Relaxed structures from a DFT study of interstitial In near the interface of amorphous Al2O3 on amorphous InGaZn4O7

They can include metastable forms and reference structures, such as a clean host or a free molecule. Learned potentials proposed many of the starting structures, and made any amorphous part.

A periodic cell (Al52Ga11In12O155Zn44, charge +3), relaxed in r2SCAN:
274
Lattice="11 0 0 0 11 0 0 0 25.5228" pbc="T T T"
Al 3.624 1.34 0.037
Zn 3.662 4.412 0.06
O 8.865 4.6 0.099
O 8.667 7.871 0.135
O 5.69 3.953 0.162
Zn 0.552 1.329 0.266
Zn 5.078 8.588 0.306
Al 10.611 4.501 0.493
Zn 2.195 7.009 0.47
Ga 6.584 0.434 0.56
O 6.977 9.668 0.589
O 3.226 8.861 0.78
Zn 10.566 8.237 0.855
In 7.102 5.313 1.171
O 2.995 5.573 1.417
O 5.91 7.133 1.35
Zn 8.594 2.142 1.581
O 3.951 1.802 1.712
O 10.425 1.472 1.877
O 1.012 7.51 2.126
In 7.724 8.285 2.096
O 6.809 1.181 2.205
O 10.901 4.412 2.251
Zn 4.412 6.473 2.44
In 5.617 2.942 2.509
O 7.697 3.638 2.46
O 8.265 6.342 2.619
O 9.73 9.073 2.57
Zn 1.421 5.597 2.669
Zn 2.478 8.889 2.696
Zn 10.721 10.752 2.773
O 1.672 10.626 2.976
Ga 3.036 0.883 3.091
Zn 0.35 2.673 3.235
O 4.996 4.822 3.29
O 7.064 9.494 3.637
Zn 10.618 7.693 3.712
O 3.851 7.861 3.672
O 2.191 2.386 3.817
In 8.99 4.714 3.772
O 4.394 10.881 3.81
Zn 6.291 0.429 3.924
O 2.07 5.409 4.497
Zn 5.331 8.866 4.517
O 5.309 2.405 4.557
O 10.207 0.014 4.714
Ga 8.595 9.972 4.68
O 10.246 3.222 4.801
In 3.441 3.755 4.809
Zn 5.808 5.715 4.834
O 10.125 6.142 4.908
O 1.012 8.33 4.945
Zn 2.678 7.248 5.152
Zn 0.962 10.271 5.347
O 7.638 0.379 5.416
O 7.624 5.014 5.417
O 9.089 8.414 5.46
O 6.356 7.373 5.607
Zn 4.319 0.524 5.71
In 0.463 4.749 5.775
Zn 9.453 1.564 5.909
Ga 8.113 6.836 5.963
O 4.715 4.683 6.119
O 2.459 0.228 6.159
O 5.112 9.766 6.212
In 6.438 3.222 6.285
O 1.949 3.536 6.666
In 10.775 7.882 6.708
O 3.317 7.735 6.892
Zn 6.628 10.819 7.024
O 5.405 1.437 7.106
Zn 1.581 1.615 7.079
O 8.193 2.412 7.165
Zn 5.393 8.179 7.323
O 0.641 6.094 7.446
O 0.744 9.552 7.399
Zn 2.846 9.602 7.415
O 10.731 1.48 7.541
O 8.912 7.044 7.687
Zn 4.693 5.121 8.005
O 6.211 3.976 8.304
Zn 2.394 6.775 8.257
O 6.776 9.539 8.448
Zn 9.727 2.861 8.527
Ga 2.007 3.827 8.545
Zn 4.25 1.173 8.633
O 5.634 6.73 8.567
Zn 0.061 10.864 8.649
Zn 7.02 2.294 8.832
O 2.579 2.108 8.915
O 3.87 10.282 8.925
Zn 7.228 5.54 9.024
Zn 10.262 5.716 8.962
O 3.135 5.119 9.158
O 8.806 4.478 9.308
In 8.391 8.503 9.268
O 0.405 3.982 9.397
O 9.552 10.166 9.697
O 2.325 7.759 9.844
O 5.714 1.357 9.975
O 8.609 2.045 10.074
Zn 5.708 10.216 10.101
O 10.411 7.182 10.226
O 1.178 10.98 10.252
Zn 5.516 7.292 10.413
O 7.528 7.032 10.453
In 2.851 9.615 10.698
Ga 8.589 0.38 10.834
In 2.15 1.702 11.002
Ga 8.454 3.679 11.106
Ga 1.053 7.29 11.052
Zn 3.461 5.126 11.235
O 6.624 3.929 11.301
O 4.765 8.848 11.258
O 7.246 10.278 11.295
Ga 5.424 2.498 11.378
Zn 0.432 4.402 11.364
Zn 10.816 10.025 11.432
O 3.722 3.206 11.555
O 3.489 0.321 11.809
O 9.631 4.953 11.811
Zn 8.989 6.944 11.762
O 4.932 6.148 11.949
O 1.692 5.795 12.036
O 1.197 8.826 12.055
O 9.769 0.423 12.23
O 0.724 2.67 12.152
Zn 6.479 5.32 12.737
O 9.411 8.639 12.661
O 8.449 2.66 12.854
Zn 4.728 7.848 12.987
Zn 7.766 9.591 13.018
O 5.642 1.626 13.098
Ga 10.182 2.008 13.137
Al 4.123 0.554 13.407
O 8.011 6.229 13.584
Zn 0.021 8.604 13.701
Zn 9.693 5.305 13.769
O 3.005 7.549 13.879
Zn 4.273 3.303 13.974
Al 1.997 6.097 14.005
Ga 7.089 2.448 14.067
Zn 1.573 2.707 14.136
O 6.334 8.327 14.093
O 2.685 4.452 14.238
O 0.23 6.68 14.236
O 3.196 1.688 14.282
O 10.52 3.727 14.343
O 6.144 4.089 14.286
O 4.217 9.998 14.314
O 0.218 1.282 14.425
O 7.194 10.651 14.572
Al 7.579 7.326 14.92
Al 2.856 8.942 14.933
O 1.233 9.642 14.862
Al 5.776 9.777 15.213
Al 0.373 0.033 15.559
O 7.773 1.919 15.709
O 9.03 7.841 15.823
Al 8.128 0.221 15.915
O 9.704 10.45 15.899
Al 5.854 4.772 16.004
O 4.346 5.731 16.003
O 1.838 6.049 16.028
O 4.542 3.278 16.121
Al 10.712 3.765 16.061
Al 2.952 4.449 16.138
Al 0.187 6.711 16.06
O 6.873 6.359 16.205
O 1.447 3.296 16.303
O 5.278 0.194 16.526
O 10.052 5.418 16.503
O 3.183 8.442 16.589
O 6.34 8.939 16.676
O 7.33 4.144 16.941
Al 9.732 9.001 16.905
O 0.851 0.555 17.098
Al 4.766 1.813 17.064
O 0.309 8.196 17.087
O 9.811 2.829 17.185
Al 8.419 5.468 17.341
Al 3.462 6.535 17.367
Al 7.89 2.529 17.478
Al 1.537 2.034 17.568
O 7.713 0.111 17.68
Al 6.367 7.519 17.759
Al 1.914 8.688 17.812
O 3.075 4.744 17.933
Al 6.052 10.297 17.927
O 3.224 1.597 17.955
O 6.106 2.342 18.178
O 4.981 6.633 18.432
O 7.732 6.663 18.491
O 2.4 7.235 18.634
O 9.49 9.537 18.594
O 2.193 10.062 18.85
O 0.979 2.939 19.023
Al 10.121 3.142 18.98
O 9.144 4.632 18.964
O 8.742 1.98 19.113
O 5.997 8.882 19.067
Al 8.912 0.212 19.174
Al 3.293 0.382 19.241
O 5.048 0.161 19.29
Al 2.551 4.229 19.487
Al 5.71 3.126 19.683
Al 10.029 8.568 19.928
O 6.44 4.724 19.997
Al 8.164 5.696 19.958
O 3.922 3.118 20.124
O 1.17 5.315 20.074
Al 5.194 5.978 20.053
O 0.732 8.451 20.201
O 10.678 0.314 20.276
Al 2.043 7.007 20.344
O 9.38 7.03 20.273
Al 1.179 10.182 20.427
Al 5.048 8.685 20.55
O 7.755 10.891 20.519
O 3.6 5.595 20.668
O 2.447 0.43 20.819
Al 6.084 0.381 20.766
O 3.336 8.334 21.011
O 5.907 2.091 21.124
O 10.316 3.168 21.129
O 5.895 7.201 21.189
Al 0.678 4.395 21.436
O 9.434 9.179 21.527
O 5.327 10.035 21.635
Al 10.775 1.429 21.689
O 8.436 5.525 21.821
Al 4.28 2.637 21.858
Al 9.06 7.4 21.941
O 2.231 3.771 22.092
O 1.848 6.638 22.164
Al 8.424 10.549 22.157
Al 9.163 4.033 22.327
O 0.898 10.115 22.404
Al 3.327 5.333 22.538
Al 2.351 0.333 22.613
O 9.272 1.158 22.555
O 3.971 1.154 22.795
O 4.789 4.075 22.845
Al 2.998 8.054 22.782
O 1.083 1.673 22.925
O 10.758 4.81 22.931
O 6.881 0.316 23.044
Al 6.005 7.209 23.056
O 7.776 7.783 23.085
O 4.248 6.813 23.211
O 10.394 7.458 23.198
O 7.741 3.332 23.253
Al 10.634 9.319 23.443
Al 5.091 10.601 23.354
O 3.266 9.818 23.484
Al 7.954 1.605 23.649
Al 0.863 6.344 23.703
Al 1.663 3.28 23.845
O 8.977 9.959 23.825
Al 6.212 4.198 23.926
O 5.835 8.857 24.016
O 2.256 5.104 24.127
O 6.698 5.86 24.127
O 1.913 7.841 24.268
In 8.902 6.26 24.398
Al 7.691 8.979 24.552
O 3.084 2.779 24.791
Al 2.145 9.58 25.023
O 5.035 0.379 25.078
O 0.313 9.562 25.12
O 0.383 3.161 25.151
O 2.167 0.351 25.42
O 7.943 1.478 25.37
O 0.061 6.105 25.354

A periodic cell (Al52Ga11In12O155Zn44, net moment 1 μB), relaxed in r2SCAN:
274
Lattice="11 0 0 0 11 0 0 0 25.5228" pbc="T T T"
O 2.321 0.359 0.003
Al 3.695 1.415 0.048
Zn 3.483 4.45 0.042
Zn 0.48 1.001 0.13
O 5.501 3.946 0.134
Al 10.926 4.198 0.247
O 8.896 8.25 0.308
Zn 5.03 8.749 0.354
Ga 6.633 0.491 0.543
Zn 2.026 7.091 0.463
In 6.739 5.602 0.641
In 9.294 6.243 0.647
O 6.921 9.7 0.592
O 3.166 8.868 0.797
Zn 10.562 8.997 1.05
Zn 8.609 2.34 1.431
O 2.896 5.667 1.41
O 5.807 7.346 1.533
O 3.978 1.938 1.712
O 10.422 1.58 1.772
O 10.909 4.421 2.038
O 0.835 7.729 2.063
O 6.834 1.317 2.153
In 7.671 8.409 2.155
O 7.731 3.851 2.307
In 5.677 3.127 2.444
Zn 4.282 6.554 2.481
Zn 1.286 5.719 2.618
Zn 2.393 8.972 2.69
O 8.977 6.745 2.766
O 9.588 9.5 2.802
Zn 10.758 0.098 2.969
Ga 3.044 0.982 3.039
O 1.671 10.731 2.965
Zn 0.344 2.793 3.145
O 4.845 4.902 3.339
Zn 10.438 7.758 3.716
O 3.729 7.949 3.715
O 6.965 9.561 3.682
O 2.156 2.45 3.798
In 8.9 4.788 3.773
O 4.394 10.97 3.787
Zn 6.301 0.568 3.868
O 5.365 2.479 4.497
O 1.899 5.479 4.464
Zn 5.231 8.98 4.494
Ga 8.636 10.053 4.597
O 10.207 3.311 4.706
In 3.38 3.856 4.744
O 10.263 0.145 4.873
Zn 5.681 5.812 4.878
O 0.884 8.353 4.915
O 9.92 6.169 5.219
Zn 2.555 7.288 5.162
O 7.483 5.044 5.333
O 7.646 0.448 5.365
Zn 0.952 10.276 5.439
O 6.352 7.438 5.607
O 9.025 8.549 5.559
Zn 4.312 0.639 5.661
In 0.374 4.771 5.832
Zn 9.441 1.637 5.921
Ga 8.122 6.869 5.955
O 4.631 4.714 6.136
O 2.472 0.272 6.176
In 6.422 3.278 6.235
O 5.013 9.821 6.235
O 1.909 3.585 6.68
In 10.719 7.905 6.729
O 3.302 7.739 6.875
Zn 6.622 10.842 6.938
O 5.417 1.487 7.088
Zn 1.566 1.666 7.056
O 8.203 2.501 7.152
Zn 5.411 8.199 7.287
O 0.787 9.535 7.428
Zn 2.963 9.644 7.361
O 0.638 6.149 7.513
O 10.737 1.515 7.589
O 8.806 7.043 7.75
Zn 4.685 5.154 8.017
O 6.238 4.049 8.269
Zn 2.386 6.823 8.272
O 6.753 9.602 8.411
Zn 9.729 2.902 8.535
Zn 4.253 1.212 8.605
Ga 2.002 3.862 8.551
O 5.626 6.777 8.569
Zn 0.087 10.873 8.638
Zn 7.008 2.347 8.794
O 2.592 2.144 8.928
Zn 7.287 5.633 8.925
Zn 10.281 5.738 8.99
O 3.88 10.325 8.953
O 3.138 5.139 9.188
O 8.809 4.511 9.333
In 8.339 8.557 9.256
O 0.415 3.993 9.44
O 9.558 10.181 9.688
O 2.388 7.744 9.902
O 5.72 1.392 9.961
O 8.588 2.068 10.066
Zn 5.697 10.244 10.074
O 10.445 7.175 10.28
O 1.183 10.989 10.264
Zn 5.517 7.301 10.422
O 7.53 7.074 10.469
In 2.857 9.631 10.703
Ga 8.591 0.4 10.816
In 2.157 1.717 10.997
Ga 8.442 3.696 11.099
Ga 1.088 7.286 11.084
Zn 3.473 5.121 11.239
O 6.62 3.926 11.335
O 4.781 8.868 11.274
O 7.247 10.289 11.273
Ga 5.435 2.491 11.393
Zn 0.43 4.404 11.389
Zn 10.806 10.016 11.418
O 3.737 3.202 11.588
O 3.488 0.331 11.832
O 9.623 4.946 11.835
Zn 9 6.953 11.761
O 4.941 6.15 11.958
O 1.704 5.78 12.059
O 1.2 8.84 12.065
O 9.777 0.441 12.204
O 0.742 2.672 12.186
O 9.407 8.66 12.657
Zn 6.48 5.319 12.758
O 8.454 2.653 12.867
Zn 4.729 7.846 12.989
Zn 7.742 9.576 13.001
O 5.66 1.611 13.118
Ga 10.186 2.005 13.147
Al 4.139 0.535 13.425
O 8.005 6.231 13.607
Zn 0.015 8.602 13.697
Zn 9.662 5.275 13.786
O 2.997 7.529 13.862
Zn 4.302 3.284 13.989
Al 1.986 6.07 14.003
Ga 7.114 2.432 14.096
Zn 1.594 2.662 14.144
O 6.342 8.309 14.098
O 2.716 4.428 14.208
O 0.196 6.674 14.198
O 3.227 1.66 14.324
O 6.181 4.076 14.31
O 4.231 9.972 14.322
O 0.213 1.239 14.417
O 10.504 3.714 14.381
O 7.21 10.624 14.58
Al 2.862 8.911 14.928
O 1.246 9.623 14.857
Al 7.571 7.304 14.965
Al 5.792 9.744 15.233
Al 0.361 10.994 15.562
O 7.805 1.882 15.737
O 9.049 7.802 15.833
Al 8.129 0.172 15.946
O 1.792 6.001 15.949
O 9.708 10.4 15.941
Al 5.883 4.766 16.033
O 4.344 5.707 15.98
Al 0.153 6.706 16.021
O 4.589 3.26 16.13
Al 10.75 3.771 16.094
Al 2.955 4.445 16.105
O 1.485 3.254 16.233
O 6.832 6.358 16.235
O 5.327 0.148 16.521
O 10.085 5.408 16.571
O 3.197 8.387 16.57
O 6.373 8.886 16.685
O 7.382 4.141 16.967
O 0.317 8.173 17.048
Al 9.719 8.948 16.962
O 0.852 0.543 17.081
Al 4.825 1.778 17.051
O 9.843 2.858 17.224
Al 3.521 6.492 17.388
Al 1.602 1.999 17.503
Al 7.955 2.519 17.496
Al 8.517 5.376 17.514
O 7.733 0.008 17.695
Al 6.419 7.45 17.792
Al 1.909 8.613 17.785
O 3.27 1.512 17.881
O 3.052 4.736 17.888
Al 6.074 10.235 17.947
O 6.157 2.312 18.161
O 5.024 6.541 18.43
O 7.783 6.604 18.572
O 2.418 7.181 18.607
O 9.448 9.399 18.664
O 2.19 10 18.779
O 1.084 2.942 18.901
O 8.779 1.891 19.074
Al 10.182 3.072 19.071
O 9.156 4.57 19.074
O 5.961 8.813 19.062
Al 8.932 0.127 19.2
Al 3.308 0.303 19.173
O 5.066 0.113 19.279
Al 2.485 4.187 19.43
Al 5.73 3.104 19.657
O 3.929 3.128 20.012
O 6.443 4.693 20.043
O 1.126 5.289 20.047
Al 5.18 5.937 20.085
O 0.682 8.369 20.102
Al 9.952 8.465 20.069
O 10.661 0.22 20.249
Al 8.169 5.59 20.153
Al 2.001 6.956 20.313
Al 1.171 10.092 20.366
O 9.289 6.962 20.519
Al 4.996 8.651 20.547
O 7.748 10.813 20.52
O 3.544 5.616 20.623
O 2.438 0.381 20.714
Al 6.087 0.344 20.803
O 10.521 3.025 20.916
O 3.256 8.364 20.957
O 5.878 2.064 21.075
O 5.835 7.183 21.196
Al 0.578 4.344 21.396
Al 10.75 1.421 21.62
O 9.483 9.164 21.65
O 5.298 9.988 21.628
Al 4.213 2.619 21.74
O 2.201 3.724 21.983
O 8.362 5.465 22.056
O 1.774 6.657 22.139
Al 8.418 10.525 22.177
Al 8.993 7.22 22.251
O 0.988 9.96 22.307
Al 2.377 0.257 22.494
O 9.246 1.166 22.51
Al 3.261 5.366 22.48
O 3.965 1.124 22.672
O 4.67 4.084 22.67
Al 2.861 8.104 22.736
O 1.119 1.543 22.83
O 10.794 4.805 22.913
O 6.849 0.318 22.964
O 4.119 6.897 23.142
Al 5.899 7.268 23.075
O 7.65 7.829 23.18
Al 9.005 4.399 23.281
O 10.393 7.478 23.335
Al 10.61 9.296 23.347
Al 5.086 10.591 23.349
O 7.486 3.312 23.357
O 3.261 9.848 23.468
Al 7.904 1.619 23.585
Al 1.8 3.121 23.689
Al 0.773 6.318 23.663
Al 5.966 4.151 23.843
O 8.968 10.003 23.846
O 2.245 5.058 24.05
O 6.308 5.831 24.058
O 5.74 8.913 24.061
O 1.806 7.934 24.261
O 3.266 2.779 24.628
Al 7.731 8.971 24.575
O 5.088 0.456 25.044
O 9.306 4.216 25.037
Al 2.197 9.65 25.001
O 0.342 9.908 25.035
O 0.695 2.858 25.071
O 8.02 1.431 25.308
O 0.266 5.94 25.428

A periodic cell (Al52Ga11In12O155Zn44, charge +1), relaxed in r2SCAN:
274
Lattice="11 0 0 0 11 0 0 0 25.5228" pbc="T T T"
Al 3.599 1.339 0.024
O 5.518 3.677 0.141
Zn 3.617 4.296 0.086
Zn 2.414 6.798 0.136
Zn 0.564 1.282 0.268
Al 10.724 4.528 0.324
O 8.791 8.058 0.265
Zn 5.069 8.773 0.347
Ga 6.598 0.545 0.482
O 7.029 9.797 0.547
Zn 10.72 7.957 0.629
O 3.151 8.751 0.76
O 2.993 5.556 1.444
Zn 8.611 2.192 1.575
O 3.871 1.844 1.698
O 5.809 7.578 1.668
In 6.952 5.604 1.791
O 10.441 1.515 1.881
O 6.774 1.271 2.147
O 10.819 4.468 2.133
In 7.749 8.518 2.14
O 0.791 7.561 2.248
In 5.586 3.021 2.36
Zn 4.273 6.647 2.445
O 7.814 3.671 2.531
Zn 1.336 5.685 2.595
Zn 2.314 8.857 2.625
Zn 10.745 10.874 2.886
O 9.536 9.372 3.005
O 1.668 10.639 2.997
Ga 3.002 0.917 3.075
O 5.329 5.076 3.071
O 8.389 6.669 3.075
Zn 0.325 2.776 3.181
Zn 10.433 7.711 3.72
O 3.691 7.944 3.736
O 6.955 9.576 3.723
O 2.127 2.398 3.824
O 4.39 10.988 3.823
Zn 6.298 0.482 3.859
In 9.016 4.755 3.869
O 5.223 2.616 4.449
O 1.997 5.41 4.463
Zn 5.262 8.899 4.482
Ga 8.641 10.03 4.651
O 10.303 3.321 4.821
O 10.276 0.157 4.862
In 3.325 3.708 4.911
Zn 5.765 5.769 4.851
O 0.884 8.347 4.989
O 10.011 6.241 5.156
Zn 2.557 7.283 5.175
O 7.646 0.484 5.354
O 7.562 5.009 5.433
Zn 0.945 10.273 5.407
O 6.333 7.405 5.626
Zn 4.282 0.53 5.697
In 0.448 4.822 5.839
O 8.955 8.619 5.784
Zn 9.451 1.601 5.946
Ga 8.114 6.889 5.927
O 4.627 4.766 6.08
O 2.442 0.242 6.21
In 6.43 3.258 6.216
O 5.062 9.785 6.217
O 1.923 3.55 6.702
In 10.716 7.913 6.758
O 3.288 7.736 6.896
Zn 6.638 10.838 6.923
O 5.377 1.49 7.03
Zn 1.548 1.617 7.124
O 8.19 2.462 7.162
Zn 5.383 8.197 7.29
Zn 2.86 9.606 7.432
O 0.639 6.138 7.516
O 0.771 9.525 7.491
O 10.721 1.499 7.624
O 8.8 6.953 7.759
Zn 4.697 5.179 7.978
O 6.224 4.044 8.23
Zn 2.39 6.8 8.286
O 6.76 9.629 8.424
Zn 4.264 1.188 8.591
Zn 9.715 2.88 8.554
Ga 2.022 3.837 8.582
O 5.634 6.781 8.563
Zn 0.053 10.86 8.68
Zn 7.011 2.368 8.809
O 2.589 2.112 8.925
Zn 7.303 5.628 8.874
O 3.868 10.31 8.947
Zn 10.262 5.719 8.998
O 3.159 5.126 9.166
In 8.335 8.532 9.206
O 8.798 4.48 9.332
O 0.418 3.994 9.425
O 9.528 10.155 9.709
O 5.715 1.396 9.938
O 2.389 7.735 9.902
O 8.58 2.054 10.079
Zn 5.698 10.236 10.083
O 10.448 7.169 10.262
O 1.178 10.976 10.283
O 7.538 7.07 10.446
Zn 5.53 7.288 10.42
In 2.858 9.618 10.716
Ga 8.57 0.388 10.833
In 2.16 1.696 11.008
Ga 8.435 3.687 11.109
Ga 1.083 7.28 11.079
Zn 3.479 5.114 11.243
O 6.611 3.916 11.325
O 4.781 8.853 11.264
O 7.204 10.329 11.321
Ga 5.424 2.482 11.383
Zn 0.426 4.402 11.385
Zn 10.791 10 11.435
O 3.723 3.192 11.543
Zn 8.995 6.954 11.745
O 3.512 0.323 11.818
O 9.621 4.949 11.821
O 1.707 5.774 12.046
O 4.945 6.143 11.952
O 1.198 8.828 12.064
O 9.773 0.436 12.208
O 0.738 2.671 12.162
O 9.406 8.656 12.646
Zn 6.481 5.312 12.751
O 8.458 2.659 12.867
Zn 4.734 7.84 12.985
Zn 7.742 9.571 13.009
O 5.655 1.623 13.114
Ga 10.19 2.004 13.136
Al 4.143 0.535 13.419
O 8.008 6.229 13.593
Zn 0.007 8.591 13.699
Zn 9.671 5.283 13.776
O 3.003 7.532 13.857
Zn 4.316 3.272 14.007
Al 1.997 6.074 13.992
Ga 7.115 2.434 14.093
Zn 1.596 2.686 14.13
O 6.338 8.301 14.099
O 2.74 4.438 14.198
O 0.209 6.669 14.195
O 3.217 1.665 14.298
O 6.186 4.08 14.307
O 4.228 9.973 14.313
O 0.231 1.25 14.4
O 10.527 3.722 14.354
O 7.205 10.618 14.581
O 1.241 9.619 14.84
Al 7.58 7.305 14.95
Al 2.86 8.915 14.922
Al 5.784 9.745 15.227
Al 0.369 0.001 15.536
O 7.796 1.883 15.734
O 9.05 7.83 15.804
Al 8.128 0.178 15.938
O 1.814 6.006 15.945
O 9.714 10.422 15.921
Al 5.893 4.761 16.029
O 4.377 5.728 15.979
Al 0.176 6.7 16.02
O 4.593 3.262 16.13
Al 10.75 3.772 16.072
Al 2.973 4.46 16.095
O 1.493 3.272 16.226
O 6.9 6.344 16.251
O 5.318 0.162 16.512
O 10.074 5.412 16.534
O 3.196 8.409 16.571
O 6.331 8.878 16.68
Al 9.736 8.965 16.928
O 7.368 4.124 16.956
O 0.324 8.172 17.045
O 0.881 0.527 17.055
Al 4.824 1.785 17.069
O 9.861 2.831 17.19
Al 3.54 6.516 17.384
Al 1.598 1.998 17.475
Al 7.955 2.521 17.496
Al 8.481 5.401 17.452
O 7.72 0.002 17.683
Al 6.438 7.471 17.803
Al 1.912 8.637 17.789
O 3.261 1.532 17.894
O 3.091 4.749 17.873
Al 6.057 10.239 17.927
O 6.15 2.31 18.195
O 5.038 6.577 18.443
O 7.795 6.612 18.58
O 2.424 7.196 18.601
O 9.454 9.405 18.627
O 2.158 10.02 18.808
O 1.087 2.924 18.894
O 8.794 1.883 19.049
Al 10.187 3.061 19.035
O 9.15 4.54 19
O 6.018 8.838 19.073
Al 8.915 0.121 19.185
Al 3.263 0.331 19.2
O 5.019 0.097 19.26
Al 2.519 4.159 19.383
Al 5.717 3.106 19.695
O 3.911 3.115 20.034
O 6.462 4.69 20.043
O 1.196 5.26 20.013
Al 9.951 8.421 19.997
Al 8.219 5.565 20.101
Al 5.23 5.958 20.091
O 0.685 8.382 20.142
O 10.62 0.206 20.273
Al 2.034 6.944 20.303
O 9.44 6.855 20.443
Al 1.134 10.107 20.392
Al 5.034 8.674 20.54
O 7.718 10.889 20.507
O 3.616 5.613 20.649
Al 6.047 0.362 20.741
O 2.395 0.398 20.762
O 10.509 3.033 20.914
O 3.299 8.36 20.937
O 5.831 2.052 21.11
O 5.898 7.219 21.207
Al 0.664 4.301 21.346
O 9.249 9.053 21.516
Al 10.739 1.419 21.634
O 5.31 10.019 21.624
Al 4.148 2.632 21.797
O 2.253 3.704 22.031
O 8.41 5.466 21.995
O 1.819 6.622 22.103
Al 9.03 7.257 22.143
Al 8.419 10.532 22.131
O 0.901 10.021 22.352
O 9.233 1.167 22.505
Al 3.318 5.341 22.497
Al 2.323 0.294 22.56
O 3.931 1.125 22.734
Al 2.912 8.095 22.695
O 4.681 4.033 22.775
O 1.051 1.603 22.896
O 10.908 4.736 22.881
O 6.872 0.272 23.07
Al 9.101 4.298 23.072
O 4.15 6.892 23.146
Al 5.905 7.238 23.066
O 10.428 7.476 23.234
O 7.545 3.288 23.313
O 7.746 7.661 23.336
Al 5.065 10.592 23.339
Al 10.665 9.266 23.462
O 3.241 9.833 23.464
Al 7.922 1.603 23.608
Al 0.796 6.332 23.612
Al 1.647 3.243 23.757
O 9.023 9.967 23.777
Al 6.009 4.066 23.954
O 6.295 5.765 23.989
O 5.802 8.894 24.034
O 2.309 5.107 24.091
O 1.873 7.877 24.175
Al 7.753 9.05 24.573
O 3.04 2.717 24.707
O 9.245 4.537 24.839
Al 2.13 9.552 25.014
O 5.008 0.373 25.074
O 0.479 3.109 25.148
In 8.041 6.209 25.058
O 0.317 9.563 25.132
O 8.034 1.496 25.343
O 0.332 6.134 25.415
O 2.182 0.299 25.487
